V₄CoNi₃Si₄ [Pmm2, orthorhombic], at 4 GPa by HSE06 -> calculated band gap 0.00 eV
MnBeSe₂ [P4̄m2, tetragonal], spins up-up-down by PBEsol+SOC -> maximum atom-resolved spin moment 4.134 μ_B, largest orbital moment magnitude on any atom 0.023 μ_B, relative total energy (ferromagnetic start = 0) -175.2 meV per Mn atom